Calculated properties

We ran RPBE ΔSCF on r2SCAN+rVV10 geometries on an O atom (bonded to 3 W of the surface) of the adsorbed product of the step OH* → O* + H* (earlier: OH is adsorbed alone) on bare W(110) (coverage 0.88 per nm²) (remark: not checked against measurements; the product may have lower forms) and found that its core-level O 1s binding-energy shift (relative to O bonded to 2 H in gaseous H2O, after adding the adsorbate-free surface's work function) is -4.65 eV.
We ran r2SCAN+rVV10 on polar Pca2₁ ZrO2 with cation-site Sc and anion-site H fractions of 6.25% and 3.12% respectively (stress-free, single Zr30Sc2O62H2 special quasirandom structure, collective polarization reversal through the nonpolar tetragonal intermediate) (remark: not checked against measurements) and found that its switching barrier is 40.4 meV per formula unit, its energy of the reversed state relative to the start, with the dopants left in place is 6.0 meV per formula unit and its spontaneous polarization (half the charge switched along c) is 51.0 μC/cm².
When Na at an interstitial site in ordered ZnSe0.25S0.75 in No. 215 (alloy with ordered site occupancies) is calculated with HSE06 hybrid DFT (remark: a lower state may be missing; this method missed its lab check), the highest stable charge is 1 e and the lowest stable charge is 0.00 e.
When a C atom (bonded to O and 2 C) of intact adsorbed acetylacetone (enol) on bare β-Ga2O3 (010) surface (θ = 0.73 nm⁻²) is calculated with r2SCAN ΔSCF on r2SCAN+rVV10 geometries (remark: not checked against measurements; the surface is metastable, as it has a lower form; at best metastable, as a reacted form is lower; a bond of the surface opens), the initial-state part of the C 1s shift (relative to C bonded to O and 2 C in gaseous Hacac, 1.25, 1.43 and 1.50 Å from its heavy neighbours) is 1.67 eV.
When the band of the bend of OH bonded to Si (mixed with the bend of OH bonded to Ru and Si; Si-O stretch of OH bonded to Si; the higher in wavenumber of 2 such; one mode per cell) at the reacting site before the step O-H* + O-Ru(C5H5)* → (O)2Ru* + CpH (earlier: RuCp2 binds at O-H and loses Cp as CpH) on a-SiO2 with 4.1 surface OH sites per nm² (lateral cell size 1.5 nm²) is calculated with DFT (PBEsol) (remark: such values missed their lab check in r2SCAN+rVV10; one small patch, and a learned potential made the glass), the harmonic wavenumber is 983 cm-1.
We ran PBE0-D3(BJ)//ωB97X-D3(BJ) on the vapor-phase ligand metathesis of HfH(CH3O)3 with AlH3 giving HfH2(CH3O)2 and AlH2(CH3O) (remark: not checked against measurements; the saddle lies below the separated products) and found that its activation enthalpy at 298 K (from separated reactants, singlet path) is -58.1 kJ/mol.
When Bi on the Al site in α-aluminium oxide in No. 167 (charge +1, spin 1/2, about C3 symmetry, nucleus: Al with 6 O at 1.80 to 1.98 Å, 2.96 Å from the atom with the most spin, mean of 3 alike) is calculated with PBEsol on HSE06 geometries (remark: the isotropic part lacks core polarization), the isotropic ²⁷Al hyperfine coupling a is -4.28 MHz and the axial ²⁷Al hyperfine coupling b (A∥ = a + 2b) is 0.29 MHz.
We ran r2SCAN+rVV10//rev-vdW-DF2 on the reaction Hf(MeCp)2(NH3)* → Hf(MeCp)2* + NH3* on Hf/N-terminated HfN(100) (remark: this method puts whole depositions too far uphill) and found that its reaction energy (each species adsorbed separately) is -1.07 eV.
When a Zn atom (neighbours O at 2.03, 2.03, 2.05, 2.06 and 2.11 Å; nearest metal Ga at 2.77 Å; 2.63 Å from the defect) at interstitial H (charge +1; as a hydroxyl; nearest metals Ga at 2.4 Å, Zn at 2.5 Å, Zn at 2.6 Å, Ga at 2.7 Å and Ga at 3.0 Å) in amorphous Ga-Zn oxide (Ga:Zn = 2:1) is calculated with r2SCAN meta-GGA (remark: such values missed their lab check; a learned potential made the glass; includes a lasting rearrangement of the glass), the quadrupole coupling C_Q of ⁶⁷Zn is 21.4 MHz and the field-gradient asymmetry η is 0.32.
When the removal of one surface atom as SiF4(g) on F-substituted H/4H-SiC(000-1) (one H atop each outermost C, 9.2 H per nm² replaced) (lateral cell area of 0.98 nm²) is calculated with RPBE//r2SCAN+rVV10 (remark: not checked against measurements; a rebuilt layer, which a real surface needn't reach; an upper bound; its electronic state is in doubt; on the hexagonally stacked one of this polytype's two terraces; this coverage is unstable against its neighbours, or a lower structure was missed), the removal energy (at the easiest site found, with any ligands taken from the surface) is 7.30 eV.
We ran PBEsol on HSE06 geometries on Fe on Ga's site next to Sn on Ga's site in wurtzite GaN in P63mc (charge +1, spin 5/2, about Cs symmetry, nucleus: Fe with 4 N at 1.95 to 1.99 Å, part of the defect and with the most spin) (remark: transition-metal guests' couplings missed their lab check; the orbital term is left out, and may be large) and found that its isotropic ⁵⁷Fe hyperfine coupling a is -11.1 MHz and its axial ⁵⁷Fe hyperfine coupling b (A∥ = a + 2b) is 0.04 MHz.
We ran ωB97X-D3(BJ) on the reactant complex of the gas-phase ligand exchange Ti(CH3)Cl3 + SiH3N(CH3)2 → Ti(N(CH3)2)Cl3 + SiH3CH3 (singlet) and found that its entropy at 298 K and 1 bar relative to the separated reactants is -194.9 J/(mol K) and its total Hirshfeld charge on the first reactant's atoms is -0.19 e.
We ran r2SCAN meta-GGA on a Ga atom (bonded to 4 O; 3.53 Å from the defect) at an O vacancy holding two H (charge +2; as one H on metal and a hydroxyl; the missing O was bonded to 3 In and 1 Zn; nearest metals Zn at 1.9 Å, In at 2.1 Å, In at 2.2 Å, Ga at 3.7 Å and In at 3.8 Å) in amorphous indium gallium zinc oxide with an atomic ratio of In:Ga:Zn = 2:1:2 (remark: not checked against measurements; a learned potential made the glass; without the cell's charged background, about 0.2 eV higher per unit of positive charge; with the core hole its sign may differ) and found that its initial-state Ga 1s binding-energy shift (relative to its element's mean in the defect-free film) is 0.06 eV and its initial-state Ga 1s binding-energy shift (relative to the same atom without the defect) is -0.02 eV.
We ran DD-PBE0 on HSE06 geometries on a N antisite on the B site in h-boron nitride in No. 194 (at the measured lattice, charge +1, spin 1/2, about D3h symmetry, nucleus: B with 3 N at 1.44 to 1.46 Å, 5.0 Å from the atom with the most spin, mean of 6 alike) and found that its isotropic ¹¹B hyperfine coupling a is -0.41 MHz, its axial ¹¹B hyperfine coupling b (A∥ = a + 2b) is 0.18 MHz, its quadrupole coupling eQVzz/h of ¹¹B is 3.71 MHz and its net spin on the atom (in its Voronoi cell) is 0.000 electrons.
We ran r2SCAN meta-GGA on an O atom (bonded to 4 In at 2.16 to 2.29 Å) in non-crystalline In-Zn oxide of metal composition In:Zn = 5:1 (quenched structure 6, no defects) (remark: such values missed their lab check; a learned potential made the glass; the sign means little, as η is near 1) and found that its quadrupole coupling C_Q of ¹⁷O is 3.17 MHz and its field-gradient asymmetry η is 0.95.
When the N–Zn complex (N_O–Zn_In) in c-indium sesquioxide (charge +1, spin 1/2, on the In site with 6 O at a mean 2.19 Å, about C1 symmetry, nucleus: In with 5 O at 2.12 to 2.24 Å and 1 N at 2.29 Å, 2.29 Å from the atom with the most spin) is calculated with DD-PBE0 on HSE06 geometries (remark: the isotropic part lacks core polarization), the isotropic ¹¹⁵In hyperfine coupling a is -103 MHz and the axial ¹¹⁵In hyperfine coupling b (A∥ = a + 2b) is 3.13 MHz.
When Ir(MeCp)(chd) adsorbed on Ir(211) precovered with 7.7 NH per nm² (1.82 nm² cell, chd: 1,3-cyclohexadiene) is calculated with r2SCAN+rVV10//rev-vdW-DF2 (remark: the same calculation in rev-vdW-DF2 missed its lab check on clean surfaces; an adsorbate's ring lies on the surface, and has nearly left its metal), the adsorption energy (negative if bound) is -2.34 eV.
We ran PBEsol ΔSCF on r2SCAN+rVV10 geometries on an N atom (in C8H21N3Ta; bonded to 2 C and Ta) of the adsorbed product of the step N-Ta(NtBu)(NEt2)2* + NH3 → N-Ta(NtBu)(NH2)(NEt2)* + HNEt2 (earlier: Ta(NtBu)(NEt2)3 binds at N-H and loses NEt2 as HNEt2) on β-Si3N4(0001) slab terminated by 6.0 NH2 and 6.0 NH per square nanometer of surface (θ = 0.67 nm⁻²) (remark: not checked against measurements; the product may have lower forms) and found that its core-level N 1s binding-energy shift (relative to N bonded to 2 C and Ta in gaseous Ta(NtBu)(NEt2)3) is -0.68 eV.
We ran r2SCAN meta-GGA on an O atom (bonded to 3 In and 1 Ga; 2.77 Å from the defect) at an O vacancy holding one H (charge -1; as H on metal; the missing O was bonded to 2 In and 1 Ga; nearest metals In at 1.9 Å, In at 2.0 Å, Ga at 2.8 Å, In at 3.4 Å and In at 3.4 Å) in amorphous In-Ga oxide (In:Ga = 2:1) (remark: not checked against measurements; a learned potential made the glass; it may ionize in a larger cell; metals trap two of the electrons, and in HSE06 such forms are almost never as stable as charge +1; includes a lasting rearrangement of the glass; without the cell's charged background, about 0.2 eV higher per unit of positive charge; with the core hole its sign may differ) and found that its initial-state O 1s binding-energy shift (relative to its element's mean in the defect-free film) is -0.13 eV and its initial-state O 1s binding-energy shift (relative to the same atom without the defect) is -0.09 eV.
When aqueous-phase scission of the silicon–oxygen bond in Si(OH)2F-OSiH3 (a molecular model for SiO2) by the F⁻ ion (6 added explicit waters, c(etchant) = 1 mol/L, along the associative path) is calculated with LC-ωPBE-D3(BJ)/SMD//B3LYP-D4 (remark: this method missed its lab check; the change with temperature is unreliable), the log10 of the Eyring rate per bond in s⁻¹ (80 °C, 1 mol/L of etchant) is 1.5.
We ran HSE06 hybrid DFT on a Si vacancy with added H near the interface of pseudomorphic Si0.75Ge0.25 on Si(001) (distance from interface 1 into the Si0.75Ge0.25: 3.4 Å) (remark: one site in one model) and found that its net spin moment (charge state -1) is 0.00 μB, its length of the H atom's shortest bond, to Si (charge state -1) is 1.490 Å and its intrinsic atomic orbital (IAO) charge of the H atom (charge state -1) is -0.09 e.
When the reaction AlH3(N(CH3)3)* → AlH2(N(CH3)3)* + H* on Al-terminated Al3Ta(110) precovered with 7.2 Br per nm² (1.4 nm² cell) is calculated with rev-vdW-DF2 (remark: the layer has a lower arrangement that the search missed; the surface itself rearranges; may include a further rebuilding of the surface), the Al-H distance in the transition state (breaking bond) is 2.33 Å, the magnitude of the transition state's imaginary frequency (rigid slab) is 240 cm-1, the net Bader charge on the adsorbate in the transition state is -0.72 e and the zero-point correction to the forward barrier is 0.00 eV.
We ran RPBE//r2SCAN+rVV10 on initially unpassivated ruthenium (10-10) surface with iodine adsorbed to an areal density of 6.5 atoms/nm² (lateral cell area of 0.92 nm²) (remark: its electronic state is in doubt; r2SCAN+rVV10 missed its lab check on level shifts; r2SCAN+rVV10's magnetism here may be an artefact) and found that its work function is 4.00 eV and its change in work function from the unmodified surface is -0.56 eV.
We ran G0W0@ωB97X-D3(BJ)//ωB97X-D3(BJ) on gaseous WF5(NiPr2) (name: (diisopropylamido)pentafluorotungsten) (remark: not checked against measurements) and found that its binding energy of occupied level 25 (counted from the highest, with levels of like energy grouped) is 19.3 eV, its binding energy of occupied level 26 (counted from the highest, with levels of like energy grouped) is 20.7 eV, its binding energy of occupied level 27 (counted from the highest, with levels of like energy grouped) is 23.0 eV, its binding energy of occupied level 28 (counted from the highest, with levels of like energy grouped) is 24.1 eV, its binding energy of occupied level 29 (counted from the highest, with levels of like energy grouped) is 25.8 eV and its binding energy of occupied level 30 (counted from the highest, with levels of like energy grouped) is 28.7 eV.
We ran LDA on r2SCAN+rVV10 geometries on an MFM capacitor at V = 0 (film: Pca21 ZrO2 (001), both electrodes: W (110)) (8 cation planes thick, bcc W strained to fit the film, abrupt single-domain model, polarization counted from cubic fluorite, with 1/2 O removed and 1/2 N added for each outermost cation at its top interface, at the top electrode) (remark: the same calculation in r2SCAN+rVV10 missed its lab check; includes any change in the interface's bonding) and found that its change in the electron barrier on polarization switching (pointing away from the electrode minus toward it) is 0.10 eV.
When CF3C(O)CC(CF)O* → CC(O)CC(CF3)O* + F*, Al/Cu-terminated θ-CuAl2(101) is calculated with harmonic transition-state theory on optB88-vdW//rev-vdW-DF2 (remark: the same calculation in rev-vdW-DF2 missed its lab check on barriers), the log10 of the forward rate constant in s⁻¹ (200 °C) is 10.6, the log10 of the forward rate constant in s⁻¹ (300 °C) is 11.1, the log10 of the forward rate constant in s⁻¹ (400 °C) is 11.4 and the log10 of the backward rate constant in s⁻¹ (300 °C, per site at unit coverages) is -8.7.
When Li-Nb co-doped h-BN-like GaN (4.17% Li, 4.17% Nb of cation sites), constrained to be planar (fully relaxed Ga44Li2Nb2N48 supercell, one special quasi-random structure) is calculated with r2SCAN+rVV10, the effective coordination number of N is 3.6 and the mean bond length of N is 1.945 Å.
We ran HISS on Ga on Si's site next to In on Si's site in diamond cubic Si in Fd-3m (net spin 1 μB at charge -1 and 0 μB at charge -2) (remark: the pair isn't bound at some charges; such barriers missed their lab check, and real ones can be far lower) and found that its classical capture barrier from the configuration-coordinate curves (electron capture at charge -1) is 0.01 eV, its Marcus capture barrier (electron capture at charge -1) is 0.01 eV and its Marcus capture barrier (hole capture at charge -2) is 1.48 eV.
We ran PBEsol on HSE06 geometries on the Al–La complex (Al_Zr–La_Zr) in ordered Hf0.5Zr0.5O2 in No. 7 (polar orthorhombic phase, Hf and Zr in alternate (001) planes, charge -1, spin 1/2, about C1 symmetry, nucleus: Hf with 7 O at 2.05 to 2.30 Å, 2.14 Å from the atom with the most spin) (remark: this charge is never the stable one; the isotropic part lacks core polarization) and found that its isotropic ¹⁷⁷Hf hyperfine coupling a is 5.98 MHz and its axial ¹⁷⁷Hf hyperfine coupling b (A∥ = a + 2b) is 3.31 MHz.
When the second intermediate in the aqueous oxidation of the In-P bond of In(OH)2(H2O)-PH2 (a cluster model of InP) by H2O2 (no further explicit waters, etchant at 1 mol/L, multistep oxidation; at this point: with the bond whole and a new group other than water on the metal) is calculated with B3LYP-D4/C-PCM, the In-P distance (bond to the leaving group) is 2.733 Å.
We ran RPBE on rescaled rev-vdW-DF2 geometries on Ag on one Si site 0.6 Å below the Si-terminated hexagonal MoSi2(10-11) surface (remark: the same calculation in rev-vdW-DF2 missed its lab check on pure metals) and found that its substitution energy (Ag taken from solid Ag, Si returned to solid Si) is 0.81 eV and its segregation energy (from the like site 4.5 Å deep, negative if this site is favored) is -1.78 eV.
We ran rev-vdW-DF2 on solid C6H14S2Te (SMILES CC(C)S[Te]SC(C)C) (molecular solid, space group: P-1, formula units per primitive cell: 2) and found that its density is 1.873 g/cm³ and its lowest optical phonon wavenumber at Γ is 46 cm-1.